| crystal | symmetry | case | theory | remark | result |
|---|---|---|---|---|---|
| GaLuO3 | C2/m, monoclinic | - | MACE-MPA-0 (machine-learned potential) | - | average volume per atom 13 Å^3/atom |
| Pb2SSe | P4mm | (110) surface, 9.2 Å film | HSE06@PBE | - | CBM depth below vacuum 3.5 eV |
| Ga6Se5S | - | sheet | DFT (LDA) | doubtful | CBM depth below vacuum 3.7 eV |
| Si | C2/m | (001) surface, 11.1 Å film, hydrogen-capped | hybrid DFT (HSE06) | - | CBM depth below vacuum 3.6 eV |